With HISS, we obtain for the C-Si pair (C(O)–Si(Hf)) in monoclinic HfO2 (P21/c) (at the O site with 4 Hf neighbors (average distance 2.20 Å), spin moment 1 μB in the -1 charge state and 0 μB in the -2 charge state) (remark: one charge is never the lowest (negative U)) a mass-weighted displacement ΔQ between the charge states (-1/-2) of 2.62 amu^½ Å and a largest displacement of an atom between the charge states (-1/-2) of 0.13 Å.
With DD-r2SCAN, we obtain for the N-vacancy pair (N(O)–V(O)) in monoclinic Ga2O3 (3-fold Ga-coordinated O site (mean distance 1.91 Å) and 4-fold Ga-coordinated O site (mean distance 2.01 Å), total magnetic moment 0 μB for q = +1 and 1 μB for q = 0, metastable configuration for q = +1) (remark: one charge is never the lowest (negative U)) a mass-weighted displacement ΔQ between the charge states (+1/0) of 9.11 amu^½ Å and a largest displacement of an atom between the charge states (+1/0) of 1.03 Å.